Computed values

- alpha-aluminum(III) oxide, vacant Al site next to Mg replacing Al (Va(Al)–Mg(Al)), charge -1, spin 1/2, about C1 symmetry, nucleus: Al with 6 O at 1.82 to 1.99 Å, 1.92 Å from the atom with the most spin: PBEsol on HSE06 geometries (remark: the ground state is unsure) aluminum-27 nuclear quadrupole coupling eQV_zz/h 3.48 MHz, integrated spin magnetization in the atom's Voronoi volume -0.003 electrons
- wurtzite aluminium nitride (P6₃mc), N-on-Al antisite defect (N(Al)), charge +1, spin 1/2, about Cs symmetry, nucleus: Al with 4 N at 1.85 to 1.98 Å, 2.8 Å from the atom with the most spin, mean of 2 alike: PBEsol on HSE06 geometries aluminum-27 nuclear quadrupole coupling eQV_zz/h 8.13 MHz, integrated spin magnetization in the atom's Voronoi volume 0.019 electrons